First-principles data

- Zn23Be8PdTe32 (C2, #5): HSEsol calculated band-gap energy (incl. SOC) 0.50 eV, crystal density 5.70 g cm⁻³, decomposition energy ΔEd (compound minus competing phases) 34 meV/atom
- AgIn23Sb8S48 (Pm): HSEsol calculated band-gap energy (incl. SOC) 1.85 eV, crystal density 4.64 g cm⁻³, decomposition energy ΔEd (compound minus competing phases) 57 meV/atom
- PdCO3 (P21/m, #11): HSE06+D3 calculated band-gap energy (incl. SOC) 1.99 eV, decomposition energy ΔEd (compound minus competing phases) 94 meV/atom
- K12BaY13BiS25 (P1): HSE06 calculated band-gap energy (incl. SOC) 1.74 eV
- Ag4PbMg13In2Te20 (I-4, #82): r2SCANh calculated band-gap energy (incl. SOC) 0.85 eV, crystal density 4.59 g cm⁻³, decomposition energy ΔEd (compound minus competing phases) 31 meV/atom
- Sr16Sn7TeO32 (P2/m): r2SCANh calculated band-gap energy (incl. SOC) 2.47 eV, crystal density 5.70 g cm⁻³, decomposition energy ΔEd (compound minus competing phases) 46 meV/atom
- Ni8CrNb15O48 (P1): r2SCAN+U calculated band-gap energy (incl. SOC) 1.14 eV
- TlIn6Al8IrO24 (P2/m): r2SCANh calculated band-gap energy (incl. SOC) 1.65 eV, crystal density 6.51 g cm⁻³, decomposition energy ΔEd (compound minus competing phases) 60 meV/atom
- MgTa10O26 (Pc, #7): HSE06 calculated band-gap energy (incl. SOC) 3.99 eV
- Sr4Bi6O13 (Amm2): HSE06 calculated band-gap energy (incl. SOC) 3.05 eV, crystal density 7.21 g cm⁻³, decomposition energy ΔEd (compound minus competing phases) 20 meV/atom
- Cu16MgGa6ZrB8S32 (P-4, #81): r2SCANh calculated band-gap energy (incl. SOC) 1.59 eV, crystal density 4.19 g cm⁻³, decomposition energy ΔEd (compound minus competing phases) 29 meV/atom
- CuAu7(SeO3)8 (P-1, #2): HSE06 calculated band-gap energy (incl. SOC) 1.79 eV
- Li12Mg3Hf2Zr7N18 (C2/m, #12): HSE06 calculated band-gap energy (incl. SOC) 2.41 eV
- TaB17N18 (Cm, #8): HSE06+D3 calculated band-gap energy (incl. SOC) 1.29 eV, crystal density 3.13 g cm⁻³, decomposition energy ΔEd (compound minus competing phases) 225 meV/atom
- Mg3Zn15Ge2F40 (Pm): HSE06 calculated band-gap energy (incl. SOC) 4.84 eV, crystal density 4.51 g cm⁻³, decomposition energy ΔEd (compound minus competing phases) 39 meV/atom
- Li4TaSb11O32 (Fmmm): HSE06 calculated band-gap energy (incl. SOC) 2.69 eV, crystal density 6.40 g cm⁻³, decomposition energy ΔEd (compound minus competing phases) 35 meV/atom
- LiMg15Al2Te18 (P-1): HSE06 calculated band-gap energy (incl. SOC) 2.37 eV
- AgIn8GaAl6O24 (P3m1, #156): r2SCANh calculated band-gap energy (incl. SOC) 1.36 eV, crystal density 6.14 g cm⁻³, decomposition energy ΔEd (compound minus competing phases) 81 meV/atom
- Na7SrAl8O15N (P1, #1): HSE06 calculated band-gap energy (incl. SOC) 3.71 eV
- AgAu2Sc6Ga3O15 (Cm, #8): HSE06 calculated band-gap energy (incl. SOC) 3.02 eV
- Y11AgNb3ReO28 (P1): HSE06 calculated band-gap energy (incl. SOC) 1.69 eV, crystal density 5.69 g cm⁻³, decomposition energy ΔEd (compound minus competing phases) 34 meV/atom
- KLa12BiSn2O24 (R3, #146): HSE06 calculated band-gap energy (incl. SOC) 1.97 eV
- Ba8ZrTi7O24 (I4mm, #107): HSE06 calculated band-gap energy (incl. SOC) 3.34 eV
- Tl23Ga(P2O7)6 (P31m, #157): HSE06 calculated band-gap energy (incl. SOC) 2.54 eV